Calculated properties

triclinic ReTcTe4 (No. 2) by r2SCAN+rVV10 => density 8.51 g/cm³, cohesive energy 4.32 eV/atom
orthorhombic RbCuFeF7 (No. 38) by r2SCAN+U => net moment 0.00 μB per atom
CrB-type HfAl (No. 63) by r²SCAN => volume 18.8 Å³ per atom
trigonal SrTa2O6 (No. 162) by HSE => calculated least direct gap 6.10 eV, calculated band gap with spin-orbit coupling 6.05 eV, density 6.95 g/cm³, energy above competing phases 16 meV/atom [measured: SrTa2O6 (orthorhombic, Pnma): band gap = 4.4 eV; SrTa2O6 (phase not stated): band gap = 4.4 eV (powder)]